[r2SCAN meta-GGA] (103)-oriented Ba4La4AlTi7O21N3 surface (P1): surface formation energy = 1.17 J m⁻²
[full matrix elements in PBEsol, on HSE06's bands] chalcopyrite CuBS2, carriers: holes: hole mobility calculated with full matrix elements = 330 cm2/V·s